Calculated properties

According to binary-encounter-Bethe (BEB) theory on G0W0 levels//ωB97X-D3(BJ), gaseous AlCl(OSiH3) (name: chloro(siloxo)aluminium) (remark: this method missed its lab check) has a maximum total electron ionization cross section σ_max of 12.1 Å².

At the binary-encounter-Bethe (BEB) theory on G0W0 levels//ωB97X-D3(BJ) level, gaseous Sc(OH)(OiPr)2 (name: hydroxodiisopropoxoscandium) (remark: not checked against measurements) shows a maximum total electron ionization cross section σ_max of 27.4 Å² and an incident electron energy at maximum ionization cross section of 78 eV.

According to binary-encounter-Bethe (BEB) theory on G0W0 levels//ωB97X-D3(BJ), gaseous TiCl(NH2)2 (name: diamidochlorotitanium) (remark: not checked against measurements) has a maximum total electron ionization cross section σ_max of 13.3 Å² and an incident electron energy at maximum ionization cross section of 74 eV.

According to binary-encounter-Bethe (BEB) theory on G0W0 levels//ωB97X-D3(BJ), gaseous Mo(O)EtCl (name: chloro(ethyl)oxomolybdenum) (remark: not checked against measurements; a ground state's spin is unsure) has a maximum total electron ionization cross section σ_max of 16.4 Å² and an incident electron energy at maximum ionization cross section of 74 eV.

At the binary-encounter-Bethe (BEB) theory on G0W0 levels//ωB97X-D3(BJ) level, gaseous Hf(O)H (name: hydridooxohafnium) (remark: not checked against measurements) shows a maximum total electron ionization cross section σ_max of 7.56 Å² and an incident electron energy at maximum ionization cross section of 67 eV.

According to binary-encounter-Bethe (BEB) theory on G0W0 levels//ωB97X-D3(BJ), gaseous RuCp(CO)2 (name: dicarbonyl(cyclopentadienyl)ruthenium) (remark: not checked against measurements) has a maximum total electron ionization cross section σ_max of 24.1 Å² and an incident electron energy at maximum ionization cross section of 78 eV.

At the binary-encounter-Bethe (BEB) theory on Hartree-Fock orbitals with an ωB97M-V threshold level, gaseous BiCl (name: bismuth monochloride) (remark: this method missed its lab check) shows a maximum total electron ionization cross section σ_max of 8.52 Å².

At the binary-encounter-Bethe (BEB) theory on G0W0 levels//ωB97X-D3(BJ) level, gaseous TiCp(OMe)3 (name: (cyclopentadienyl)trimethoxotitanium) (remark: not checked against measurements) shows a maximum total electron ionization cross section σ_max of 30.7 Å² and an incident electron energy at maximum ionization cross section of 78 eV.

According to binary-encounter-Bethe (BEB) theory on Hartree-Fock orbitals with an ωB97M-V threshold, gaseous Se(tBu)Cl (name: (tert-butyl)chloroselenium) (remark: this method missed its lab check) has a maximum total electron ionization cross section σ_max of 17.6 Å².

At the binary-encounter-Bethe (BEB) theory on Hartree-Fock orbitals with an ωB97M-V threshold level, gaseous P(OEt) (name: ethoxophosphorus) (remark: this method missed its lab check) shows a maximum total electron ionization cross section σ_max of 10.0 Å².

According to binary-encounter-Bethe (BEB) theory on Hartree-Fock orbitals with an ωB97M-V threshold, gaseous SnF3Br (name: bromotrifluorotin) (remark: this method missed its lab check) has a maximum total electron ionization cross section σ_max of 8.78 Å².

At the binary-encounter-Bethe (BEB) theory on G0W0 levels//ωB97X-D3(BJ) level, gaseous SiH3(NSi2H6) (name: trisilylamine (TSA)) (remark: this method missed its lab check) shows a maximum total electron ionization cross section σ_max of 15.0 Å².

According to binary-encounter-Bethe (BEB) theory on Hartree-Fock orbitals with an ωB97M-V threshold, gaseous GeF4(NHMe2) (name: (dimethylamine)tetrafluorogermanium) (remark: this method missed its lab check) has a maximum total electron ionization cross section σ_max of 12.9 Å².

According to binary-encounter-Bethe (BEB) theory on Hartree-Fock orbitals with an ωB97M-V threshold, gaseous Te(tBu)F (name: (tert-butyl)fluorotellurium) (remark: this method missed its lab check) has a maximum total electron ionization cross section σ_max of 15.8 Å².

According to binary-encounter-Bethe (BEB) theory on G0W0 levels//ωB97X-D3(BJ), gaseous AlMe3(AsH3) (name: (arsine)trimethylaluminium) (remark: this method missed its lab check) has a maximum total electron ionization cross section σ_max of 19.0 Å².

According to binary-encounter-Bethe (BEB) theory on G0W0 levels//ωB97X-D3(BJ), gaseous Fe(chd)(CO)2 (name: dicarbonyl(1,3-cyclohexadiene)iron) (remark: not checked against measurements; a ground state's spin is unsure) has a maximum total electron ionization cross section σ_max of 25.7 Å² and an incident electron energy at maximum ionization cross section of 84 eV.

According to binary-encounter-Bethe (BEB) theory on G0W0 levels//ωB97X-D3(BJ), gaseous S(OMe)2 (name: dimethoxosulfur) (remark: this method missed its lab check) has a maximum total electron ionization cross section σ_max of 13.0 Å².

According to binary-encounter-Bethe (BEB) theory on G0W0 levels//ωB97X-D3(BJ), gaseous PMe2(OiPr) (name: isopropoxydimethylphosphine) (remark: this method missed its lab check) has a maximum total electron ionization cross section σ_max of 20.7 Å².

At the binary-encounter-Bethe (BEB) theory on Hartree-Fock orbitals with an ωB97M-V threshold level, gaseous AlCl2(NCO) (name: dichloro(isocyanato)aluminium) (remark: this method missed its lab check) shows a maximum total electron ionization cross section σ_max of 12.0 Å².

According to binary-encounter-Bethe (BEB) theory on G0W0 levels//ωB97X-D3(BJ), gaseous Nb(O)Me3 (name: trimethyloxoniobium) (remark: not checked against measurements) has a maximum total electron ionization cross section σ_max of 16.6 Å² and an incident electron energy at maximum ionization cross section of 74 eV.

At the binary-encounter-Bethe (BEB) theory on G0W0 levels//ωB97X-D3(BJ) level, gaseous InH2(OH2) (name: aquadihydridoindium) (remark: this method missed its lab check) shows a maximum total electron ionization cross section σ_max of 8.31 Å².

According to binary-encounter-Bethe (BEB) theory on G0W0 levels//ωB97X-D3(BJ), gaseous Cp (name: cyclopentadienyl radical) (remark: this method missed its lab check) has a maximum total electron ionization cross section σ_max of 12.0 Å².

According to binary-encounter-Bethe (BEB) theory on G0W0 levels//ωB97X-D3(BJ), gaseous Pt(CO)2(PF3) (name: dicarbonyl(trifluorophosphine)platinum) (remark: not checked against measurements) has a maximum total electron ionization cross section σ_max of 18.3 Å² and an incident electron energy at maximum ionization cross section of 92 eV.

At the binary-encounter-Bethe (BEB) theory on Hartree-Fock orbitals with an ωB97M-V threshold level, gaseous InMe2(PH3) (name: dimethyl(phosphine)indium) (remark: this method missed its lab check) shows a maximum total electron ionization cross section σ_max of 15.6 Å².

According to binary-encounter-Bethe (BEB) theory on Hartree-Fock orbitals with an ωB97M-V threshold, gaseous CHFClI (name: chlorofluoroiodomethane) (remark: this method missed its lab check) has a maximum total electron ionization cross section σ_max of 10.6 Å².

According to binary-encounter-Bethe (BEB) theory on G0W0 levels//ωB97X-D3(BJ), gaseous Nb(NH2)4 (name: tetraamidoniobium) (remark: not checked against measurements) has a maximum total electron ionization cross section σ_max of 18.2 Å² and an incident electron energy at maximum ionization cross section of 72 eV.

At the binary-encounter-Bethe (BEB) theory on G0W0 levels//ωB97X-D3(BJ) level, gaseous BCl(NH2)2 (name: diaminochloroborane) (remark: this method missed its lab check) shows a maximum total electron ionization cross section σ_max of 10.8 Å².

At the binary-encounter-Bethe (BEB) theory on Hartree-Fock orbitals with an ωB97M-V threshold level, gaseous AlH2(SH) (name: dihydrido(sulfanyl)aluminium) (remark: this method missed its lab check) shows a maximum total electron ionization cross section σ_max of 7.94 Å².

At the binary-encounter-Bethe (BEB) theory on G0W0 levels//ωB97X-D3(BJ) level, gaseous CH2FI (name: fluoroiodomethane) (remark: this method missed its lab check) shows a maximum total electron ionization cross section σ_max of 8.86 Å².

According to binary-encounter-Bethe (BEB) theory on G0W0 levels//ωB97X-D3(BJ), gaseous AlHMe2 (name: hydridodimethylaluminium (DMAH)) (remark: this method missed its lab check) has a maximum total electron ionization cross section σ_max of 10.3 Å².

According to binary-encounter-Bethe (BEB) theory on G0W0 levels//ωB97X-D3(BJ), gaseous Rh(SiH3)(CO)2 (name: dicarbonyl(silyl)rhodium) (remark: not checked against measurements) has a maximum total electron ionization cross section σ_max of 17.5 Å² and an incident electron energy at maximum ionization cross section of 76 eV.

According to binary-encounter-Bethe (BEB) theory on G0W0 levels//ωB97X-D3(BJ), gaseous MoCl4(NCMe) (name: (acetonitrile)tetrachloromolybdenum) (remark: not checked against measurements) has a maximum total electron ionization cross section σ_max of 26.1 Å² and an incident electron energy at maximum ionization cross section of 70 eV.